Simulation summary

compound & space group & method & result \\
\hline
Li$_5$SbO$_5$ & C2/m, No. 12 & PBEsol & CBM effective mass 0.54 m_e \\
Sm$_2$NiAsP & P6$_3$/mmc, No. 194 & PBE & formation enthalpy -1.27 eV per atom \\